formula & space group & case & functional & remark & result \\
\hline
HfNiZn2 & F-43m, cubic & - & HSE & - & frequency of the lowest Γ-point optical mode (negative values denote imaginary frequencies) 133.0 cm-1 \\
CuGaCl4 & I-4, tetragonal & - & vdW-DF & doubtful: it relaxed to a cell whose proportions differ from the given one's by over 8% & frequency of the lowest Γ-point optical mode (negative values denote imaginary frequencies) 49.53 cm-1 \\
Cs2Cd2SSe2 & C2/m & -2% biaxial strain in the (100) plane & GGA-PBEsol & - & frequency of the lowest Γ-point optical mode (negative values denote imaginary frequencies) 27.87 cm-1 \\
NbNiCo4 & F-43m, cubic & - & HSE & doubtful: the run may have ended in a false, metastable or unconverged electronic or spin state & frequency of the lowest Γ-point optical mode (negative values denote imaginary frequencies) -487.0 cm-1 \\
ZrMo3S5Te3 & P3m1, trigonal & - & HSE06+D3(BJ) & - & frequency of the lowest Γ-point optical mode (negative values denote imaginary frequencies) 23.24 cm-1 \\
InGa3P3Sb & P3m1, trigonal & - & SevenNet-0 (machine-learned potential) & - & frequency of the lowest Γ-point optical mode (negative values denote imaginary frequencies) 37.72 cm-1 \\
ordered Ba0.75Ca0.25Te & Cmmm, orthorhombic & -1% (001) biaxial strain & r²SCAN & - & frequency of the lowest Γ-point optical mode (negative values denote imaginary frequencies) 42.73 cm-1; relative permittivity ε_r (electronic contribution, averaged over directions) 5.538; n_∞ (orientational average) 2.353 \\
HgHf2Ti & P4/mmm & - & r²SCAN & - & frequency of the lowest Γ-point optical mode (negative values denote imaginary frequencies) 73.01 cm-1 \\
L12 ScRh3 & - & cell parameters taken from TaRh3 & BEEF-vdW & - & frequency of the lowest Γ-point optical mode (negative values denote imaginary frequencies) 161.5 cm-1 \\
AuSn2 & R-3m, rhombohedral & +0.75% shear deformation between [11-20] and [0001] & PET-OMat-S (machine-learned potential) & doubtful: this method may have relaxed the cell to another structure than the given one & frequency of the lowest Γ-point optical mode (negative values denote imaginary frequencies) 90.13 cm-1 \\
Zr2Ta2SiGe & Imma, orthorhombic & under biaxial strain of +2% in the (001) plane, other dimensions fixed & r²SCAN & - & frequency of the lowest Γ-point optical mode (negative values denote imaginary frequencies) 61.77 cm-1 \\
ScZrCoZn & P4mm, tetragonal & +4.5% shear deformation between [001] and [100] & GGA-PBEsol & - & frequency of the lowest Γ-point optical mode (negative values denote imaginary frequencies) 114.7 cm-1 \\